Computed values

[Ru(C₂H₆O₇P₂)(H₂O)₄]+ in aqueous media (octahedral, doublet, ligand bound by 2 phosphoryl O, protonated at alcohol O and phosphoryl O ×2; ligand, in any protonation state: 1-hydroxyethane-1,1-diphosphonate) was studied in ωB97M-V/SMD//B3LYP-D4 with no outer waters, where its IAO charge on Ru equals 1.39 e, its intrinsic atomic orbital charge on the 1-hydroxyethane-1,1-diphosphonate ligand equals -1.14 e, its average IAO charge per water ligand equals 0.19 e, its most positive IAO partial charge among the hydrogen atoms equals 0.452 e and its Ru atomic spin density equals 0.91.
Within ωB97M-V/SMD//B3LYP-D4 with no outer waters, [Ru(CH₅N)(H₂O)₅]³⁺ dissolved in water (octahedral, doublet, ligand bound by 1 amine N; ligand, in any protonation state: methylamine) is found to have an IAO charge on Ru of 1.40 e, an intrinsic atomic orbital charge on the methylamine ligand of 0.37 e, an average IAO charge per water ligand of 0.25 e, a most positive IAO partial charge among the hydrogen atoms of 0.458 e and a Ru atomic spin density of 0.94.
Within ωB97M-V/SMD//B3LYP-D4 with no outer waters, [Ru(C₃H₄N₂)(H₂O)₅]²⁺ in aqueous solution (octahedral, singlet, ligand bound by 1 ring N, protonated at ring N; ligand, in any protonation state: imidazole) is found to have an IAO charge on Ru of 0.90 e, an intrinsic atomic orbital charge on the imidazole ligand of 0.26 e, an average IAO charge per water ligand of 0.17 e and a most positive IAO partial charge among the hydrogen atoms of 0.435 e.
[RuO₃(OH)(H₂O)] in aqueous solution (trigonal bipyramidal, doublet) was studied in ωB97M-V/SMD//B3LYP-D4 with no outer waters, where its IAO charge on Ru equals 1.92 e, its average net charge per oxo ligand from IAO population analysis equals -0.56 e, its aqua ligand charge (IAO) equals 0.14 e, its intrinsic atomic orbital (IAO) charge of the hydroxo ligand equals -0.36 e, its most positive IAO partial charge among the hydrogen atoms equals 0.436 e and its Ru atomic spin density equals 0.34.